Computed values

compound, symmetry, method, E_above_hull [meV/atom], crystal binding energy relative to isolated atoms [eV atom⁻¹], D_calc [g/cc], heat of formation with spin-orbit effects included [eV atom⁻¹]
monoclinic MnPtPaO6, #15, r2SCAN, 189, 5.73, 8.90, -2.161